First-principles data

1. Lu2 O12 Si3 Sr3 [Ia3̄d, no. 230]: r2SCAN+rVV10 net spin moment 0.00 μB per atom
2. KCa2Au4 [I4/mmm]: r²SCAN net spin moment 0.00 μB per atom